DFT results

crystal; system; theory; remark; result
surface reaction CHC(CF3)O_ads → CF3CO_ads + CH_ads over Ir(211); -; RPBE//rev-vdW-DF2; -; transition-state energy relative to the adsorbed reactant 1.02 eV
CH2NH2(ads) → CH2(ads) + NH2(ads) on Al-terminated theta-CuAl2(001); -; rev-vdW-DF2; this method missed its lab check; transition-state energy relative to the adsorbed reactant 1.26 eV
CH2C* dissociation into CH2* and C* on Cu(111); -; RPBE//rev-vdW-DF2; -; transition-state energy relative to the adsorbed reactant 2.77 eV
the reaction CF2* → CF* + F* on Ru(0001) precovered with 3.9 C per nm²; 1.02 nm² cell; r2SCAN+rVV10//rev-vdW-DF2; "the same calculation in rev-vdW-DF2 missed its lab check on clean surfaces' barriers; the search may have missed a lower arrangement of the layer"; "transition-state energy relative to the adsorbed reactant 0.24 eV; reverse activation energy relative to the separately adsorbed products 0.91 eV; difference in gas-referenced transition-state energy between the covered and clean surfaces (covered − clean) 0.22 eV"
decomposition of surface-bound MoO2Br2 to surface-bound MoO2Br and bromine adatom on Mo(321); -; r2SCAN+rVV10//rev-vdW-DF2; "the same calculation in rev-vdW-DF2 missed its lab check; it probably has a faster way to split; only an estimate, as no saddle converged"; "transition-state energy relative to the adsorbed reactant 0.14 eV; transition-state energy relative to the gas-phase reactant -7.02 eV"
SiBrCl2_ads → SiBrCl_ads + Cl_ads on silicon-terminated NbSi2(10-12); -; optB88-vdW//rev-vdW-DF2; the same calculation in rev-vdW-DF2 missed its lab check; transition-state energy relative to the adsorbed reactant 0.23 eV
the reaction NHN* → N2* + H* on Rh(111); -; r2SCAN+rVV10//rev-vdW-DF2; "the same calculation in rev-vdW-DF2 missed its lab check; the saddle is mainly another motion than the bond's breaking; the slab's lower magnetic state isn't used"; transition-state energy relative to the adsorbed reactant 0.78 eV
dissociation of adsorbed AlH3Cl into adsorbed AlH2Cl and an adsorbed H atom on Al-terminated γ-TiAl(110); -; RPBE//rev-vdW-DF2; a bond is so stretched that an adsorbate may be little more than its pieces; transition-state energy relative to the adsorbed reactant 0.20 eV
*MoO2Cl2 → *MoOCl2 + *O on t-MoSi2(112) (tetragonal phase, Si-terminated); -; rev-vdW-DF2; this method missed its lab check; "transition-state energy relative to the adsorbed reactant 0.39 eV; transition-state energy relative to the gas-phase reactant -2.57 eV"
reaction Mo((CH3)3CN)* → Mo* + (CH3)3CN* on Mo/N-terminated β-Mo2N(001); -; optB88-vdW//rev-vdW-DF2; "the same calculation in rev-vdW-DF2 missed its lab check; the program warned about an electronic state; the barrier may be too low, as DFT didn't follow the whole path"; transition-state energy relative to the adsorbed reactant 1.00 eV
elementary step CH3NH2* → CH3* + NH2* on Si-terminated PtSi(011) (b < a < c setting); -; rev-vdW-DF2; this method missed its lab check; "transition-state energy relative to the adsorbed reactant 1.69 eV; transition-state energy relative to the gas-phase reactant 0.19 eV"
elementary step SiH2Cl* → SiHCl* + H* at the Co/Si-terminated (110) surface of CoSi2; -; r2SCAN+rVV10//rev-vdW-DF2; the same calculation in rev-vdW-DF2 missed its lab check; transition-state energy relative to the adsorbed reactant 0.17 eV
the reaction CH3CH2CH2CH2* → CH3CH2CH2CH* + H* on Al/Sc-terminated Al3Sc(111); -; optB88-vdW//rev-vdW-DF2; the same calculation in rev-vdW-DF2 missed its lab check; transition-state energy relative to the adsorbed reactant 0.94 eV
the reaction CH3C(C)CH* → CH3C(C)C* + H* on Ni(111); -; r2SCAN+rVV10//rev-vdW-DF2; the same calculation in rev-vdW-DF2 missed its lab check; transition-state energy relative to the adsorbed reactant 0.79 eV
CH2OH(ads) → CH2(ads) + OH(ads) on Mo5Si3(110) with Si termination; -; optB88-vdW//rev-vdW-DF2; the same calculation in rev-vdW-DF2 missed its lab check; transition-state energy relative to the adsorbed reactant 0.49 eV
SiFI2_ads → SiFI_ads + I_ads on silicon-terminated TaSi2(10-12); -; r2SCAN+rVV10//rev-vdW-DF2; the same calculation in rev-vdW-DF2 missed its lab check; transition-state energy relative to the adsorbed reactant 0.11 eV